First-principles data

Task: estimate the rev-vdW-DF2 result for the reaction Mo(C2H5)Cp2Cl* → MoCp2Cl* + C2H5* on Mo(110) (remark: this method puts whole depositions too far uphill).
Answer: reaction energy relative to isolated adsorbed species, without coadsorbate interactions -0.62 eV